First-principles data

Task: estimate the AM05+U result for Ge2SnTiO6 (No. 123).
Answer: mean atomic volume 12.3 Å3/atom

Q: What does rigid-ion Morse (force field) give for NiZn2O3 (Cm) (remark: not the ground state)?
A: The mean atomic volume is 11.7 Å3/atom.

Task: estimate the rSCAN result for rhombohedral perovskite KNbO3.
Answer: calculated electronic band gap 2.72 eV

Q: What does DFT (PBEsol) give for ZrHfCN (No. 8) (fixed TiHfCN cell)?
A: The average DOS within approximately ±0.2 eV of the Fermi level is 0.211 states/eV per atom.

Task: estimate the MACE-MPA-0 (machine-learned potential) result for Ca3SnSe4 (No. 47).
Answer: incompressibility 46 GPa

Q: What does DFT (PBE) give for Ti4VCN4 (No. 160)?
A: The enthalpy of formation is -1.43 eV atom⁻¹.

Task: estimate the DFT (PBEsol) result for Cu2ScAlO4 (P-6m2) (+3% biaxial strain in the (11-20) plane).
Answer: strain energy 22.43 meV per atom and mean in-plane stress (negative in compression) 10.47 GPa

Q: What does MACE-MPA-0 (machine-learned potential) give for KSbO2 (No. 166) (remark: without LO-TO splitting)?
A: The highest optical phonon frequency at Γ is 319 cm-1.